formula; functional; remark; result; experiment
monolayer SnS on Ni(111); r2SCAN+rVV10; -; "unrelaxed work of separation W_sep 1.404 J/m²; interfacial spacing 2.293 Å; contact work function 4.997 eV; vacuum-level shift ΔE_vac upon sheet adsorption -1.075 eV"; -
Cd0.5625Mg0.4375Se0.5Te0.5/In0.375Ga0.625Sb on In0.375Ga0.625Sb(110); HSE06 + SOC; this method failed a lab check: barrier for electrons; electron barrier from Cd0.5625Mg0.4375Se0.5Te0.5 into In0.375Ga0.625Sb -0.269 eV; -
film of a-Ga0.8Sn0.2O1.6 on GaN; dielectric-dependent PBE0; a learned potential made the glass; theoretical E_g of the dielectric 4.153 eV; -
cubic ScPd3 (100)/cubic Cu3NbSe4 (100) interface; r2SCAN+rVV10; this method failed a lab check: work of separation; ideal work of separation (W_sep) 1.68 J/m²; -
W (110)/CaO (110) interface; r2SCAN+rVV10; -; interfacial separation 2.28 Å; -
trigonal Si3N4 (10-10) covered by cubic KH (110); r2SCAN+rVV10 with HSE06 band edges; -; "hole barrier from KH into Si3N4 1.04 eV; electron barrier from Si3N4 into KH -0.60 eV"; -
Cmcm SrSn(111) on C2/c SrAl4O7(110); r2SCAN+rVV10 with HSE06 band edges; this method failed a lab check: a barrier's change between two metals on one substrate; "Schottky barrier Φ_n 1.39 eV; Schottky barrier Φ_p 4.20 eV"; -
tetragonal RuO2 (101)/hexagonal CdSe (10-10) interface; r2SCAN+rVV10; -; "shortest nearest-neighbour distance across the interface 2.32 Å; interfacial dipole shift -0.06 eV"; -
P42/mnm MgH2(110) on F-43m CdTe(110); r2SCAN+rVV10; -; "ideal work of separation (W_sep) 0.64 J/m²; shortest nearest-neighbour distance across the interface 1.95 Å; interfacial dipole shift -0.26 eV"; -
Fm-3m TbAs(100) on P4/nmm ThOS(001); r2SCAN+rVV10; -; "shortest nearest-neighbour distance across the interface 2.69 Å; interfacial dipole shift -1.03 eV"; -
Zr(0001) on Hf-ended SrHfO3(101) (orthorhombic perovskite structure); r2SCAN+rVV10; -; interfacial separation 1.31 Å; -
Os(0001) on CaF2(111) (fluorite structure); r2SCAN+rVV10; this method failed a lab check: a work of adhesion's change between two substrates; "separation work 0.57 J/m²; W_ad (capped at 2γ_metal) 0.57 J/m²; Young contact angle θ_Y 148 deg"; -
P6222 TaGe2(0001) on P63/mmc BaAgSb(0001); r2SCAN+rVV10; this method failed a lab check: work of separation; ideal work of separation (W_sep) 0.78 J/m²; -
film of hexagonal YGa2 (10-11) on cubic CaSe (100); r2SCAN+rVV10 with HSE06 band edges; this method failed a lab check: a barrier's change between two metals on one substrate; "Schottky barrier Φ_n 0.79 eV; Schottky barrier Φ_p 2.06 eV"; -
amorphous SiO2/largely crystalline HfO2 with an oxide layer of 75% Be and 25% Tb; r2SCAN with HSE06's opening; "a learned potential made the glass; 4f levels left out"; theoretical electronic band gap of the slab model 5.055 eV; -
orthorhombic Pd3S (111)/cubic ScAl3 (100) interface; r2SCAN+rVV10; -; "ideal work of separation (W_sep) 4.44 J/m²; shortest nearest-neighbour distance across the interface 2.40 Å; work function difference (Pd3S minus ScAl3) 0.45 eV"; -
amorphous Ga0.8Ba0.2O1.4 on 4H-SiC; r2SCAN with hybrid band edges; a learned potential made the glass; valence band offset (barrier for holes from 4H-SiC into Ga0.8Ba0.2O1.4) 2.77 eV; -
orthorhombic YBO3 (100)/cubic RaF2 (110) interface; r2SCAN+rVV10; -; "ideal work of separation (W_sep) 1.26 J/m²; shortest nearest-neighbour distance across the interface 2.17 Å; interfacial dipole shift 0.88 eV"; -
Al0.4375Ga0.5625As0.5Sb0.5/In0.5Al0.1875Ga0.3125As heterojunction, coherently strained to (001)-oriented InP; HSE06 + SOC; -; "electron barrier from Al0.4375Ga0.5625As0.5Sb0.5 into In0.5Al0.1875Ga0.3125As -0.712 eV; hole barrier from Al0.4375Ga0.5625As0.5Sb0.5 into In0.5Al0.1875Ga0.3125As 0.300 eV; theoretical band gap of Al0.4375Ga0.5625As0.5Sb0.5 1.342 eV; theoretical band gap of In0.5Al0.1875Ga0.3125As 0.931 eV"; -
SiGe (110)–LaCu2 interface; r2SCAN; -; areal energy density of the interface -0.83 J/m²; -
rhombohedral CaSnF6 (01-12) covered by trigonal Se (10-10); r2SCAN+rVV10 with HSE06 band edges; -; "hole barrier from Se into CaSnF6 5.60 eV; electron barrier from CaSnF6 into Se -0.79 eV"; -
hexagonal MoS2 (0001) covered by monoclinic V2O5 (001); r2SCAN+rVV10 with HSE06 band edges; -; "hole barrier from V2O5 into MoS2 -2.29 eV; electron barrier from MoS2 into V2O5 -0.90 eV"; -
3C-SiC (110)–Pt2Si interface; r2SCAN; -; areal energy density of the interface 1.66 J/m²; -
cubic GaAs (111)B covered by hexagonal CdS (10-10); r2SCAN+rVV10 with HSE06 band edges; -; "hole barrier from CdS into GaAs -1.01 eV; electron barrier from GaAs into CdS -0.13 eV"; -
Ge (111)–Sc5Pb3 interface; r2SCAN with HSE06 band edges; this method failed its lab check; "Schottky barrier Φ_n 0.46 eV; Schottky barrier Φ_p 0.19 eV"; -
GaN (000-1)–HfNi2Ga interface; r2SCAN with HSE06 band edges; this method failed its lab check; "Schottky barrier Φ_n 1.40 eV; Schottky barrier Φ_p 1.75 eV"; -
cubic CuAu3 (111)/GaSe (0001) (P-6m2) interface; r2SCAN+rVV10; this method failed a lab check: work of separation; ideal work of separation (W_sep) 0.53 J/m²; -
hexagonal NdGa2 (0001)/rhombohedral Al2O3 (0001) interface; r2SCAN+rVV10; -; "shortest nearest-neighbour distance across the interface 2.67 Å; interfacial dipole shift 1.45 eV"; -
film of cubic Au (111) on TiO2 (110) (P42/mnm); r2SCAN+rVV10 with HSE06 band edges; this method failed a lab check: a barrier's change between two metals on one substrate; "Schottky barrier Φ_n 0.58 eV; Schottky barrier Φ_p 2.80 eV"; Au on TiO2: Schottky barrier for electrons 1 eV (film, approximate, air pressure lowered to 40 mbar, current-voltage)
P213 FeSi(100) on I4/mmm Ca4P2O(001); r2SCAN+rVV10; -; "ideal work of separation (W_sep) 2.19 J/m²; shortest nearest-neighbour distance across the interface 2.32 Å; interfacial dipole shift 1.84 eV"; -
tetragonal CuInTe2 (001) covered by hexagonal GaS (0001); r2SCAN+rVV10 with HSE06 band edges; -; "hole barrier from GaS into CuInTe2 -0.47 eV; electron barrier from CuInTe2 into GaS 0.98 eV"; -
hexagonal WS2 (0001)/orthorhombic SrBi2Ta2O9 (110) interface; r2SCAN+rVV10; -; "shortest nearest-neighbour distance across the interface 2.80 Å; interfacial dipole shift -0.15 eV"; -